{"formula": "(001)-oriented LaO surface", "sg": "I-43m, No. 217", "case": "11.1 Å thick", "xc": "DFT-PBEsol", "DOS within ~0.2 eV of E_F [states/eV per atom]": 0.556}
{"formula": "Ba3MoO6", "sg": "C2/m, No. 12", "case": "lead on the barium site (6-fold site), site fraction 1/12", "xc": "WC", "remark": "doubtful: it includes the strain energy of another functional's geometry", "ΔE_sub [eV]": 3.57}
{"formula": "Zn3SSe2", "sg": "Cc, No. 9", "xc": "DFT-HSE06", "V/N [Å^3/atom]": 22.0}
{"formula": "(11-20)-oriented KCuTe surface", "sg": "P-6m2, No. 187", "case": "19.7 Å thick", "xc": "DFT-PBEsol", "CBM depth below vacuum [eV]": 2.70}